DFT results

- amorphous InGaZnO4 (cooled at 3 K/ps), O atom (of a hydroxyl; neighbours Ga at 1.85 Å (which has 4 O), Ga at 2.14 Å (5 O); H at 0.992 Å; 0.99 Å from the defect) at interstitial H (charge +1; as a hydroxyl; nearest metals Ga at 2.3 Å, Ga at 2.6 Å, In at 2.8 Å, In at 3.1 Å and In at 3.1 Å), 1 eV broadening, energy scale calibrated to ZnO's measured peak: r2SCAN with a full core hole (remark: such values missed their lab check; a learned potential made the glass) onset of the O K-edge absorption (where the cross-section reaches 0.25 Mb) 533.24 eV, centroid of the O K-edge absorption (over 528 to 548 eV) 539.56 eV, peak energy of the O K-edge absorption (1st of 2 peaks) 537.7 eV, peak energy of the O K-edge absorption (2nd of 2 peaks) 539.7 eV